DFT results

DFT (r2SCAN) run on InGaZnO4 in P2/m, Al on Ga's site next to interstitial O, Ga and Zn ordered in rows, charge -2 finished: Bader partial charge q on one zinc atom lying 4.0 Å from the defect center = 1.35 e, Bader partial charge q on one oxygen atom lying 5.2 Å from the defect center = -1.30 e
DFT (r2SCAN) run on O1 Zn1, S–F complex (S_O–F_O), net charge +1 e finished: Bader partial charge q on one zinc atom lying 3.6 Å from the defect center = 1.28 e, Bader partial charge q on one oxygen atom lying 3.9 Å from the defect center = -1.28 e, O Bader charge (mean of 2 atoms, 4.2 Å from defect centre) = -1.27 e, Bader partial charge q on one oxygen atom lying 4.5 Å from the defect center = -1.27 e, Bader partial charge q on one oxygen atom lying 4.6 Å from the defect center = -1.27 e